Simulation summary

[GLLB-SC] Pb3GeSSe2Te, isolated sheet, uniaxially strained by -0.75% along a shortest lattice vector (remark: doubtful): m_h* (harmonic average over directions) = 0.338 m_0
[PBEsol] ordered In0.25Ga0.25Al0.5N (space group P-42m), +1.6% [001] uniaxial strain (remark: doubtful): m_h* (harmonic average over directions) = 0.470 m_0
[r2SCAN+D3(BJ)] Hf2TiS6 (space group C2/m), (001) plane strained biaxially by +2%: m_h* (harmonic average over directions) = 0.754 m_0, average in-plane stress (tensile positive) = 3.387 GPa
[PBE] W3S5Se, isolated sheet, uniaxially strained by +0.75% along a shortest lattice vector (remark: doubtful): m_h* (harmonic average over directions) = 2.368 m_0
[PBE] GaAl5N6 (space group P31m): m_h* (harmonic average over directions) = 0.690 m_0, polycrystalline shear modulus in the Voigt-Reuss-Hill approximation = 118.4 GPa, isotropic Young's modulus in the Voigt–Reuss–Hill (VRH) scheme = 294.3 GPa, c11 = 365.9 GPa, c12 = 124.6 GPa
[r2SCAN] LaSi2TaO8 (space group I-4m2) (remark: doubtful): m_h* (harmonic average over directions) = 1.256 m_0
[LAK] ordered Sc0.5In0.5N (space group P4/mmm), +0.5% [110] uniaxial strain (remark: doubtful): m_h* (harmonic average over directions) = 0.628 m_0
[PBE] BaSrHf2O6 (space group P4/mmm) (remark: doubtful): m_h* (harmonic average over directions) = 1.248 m_0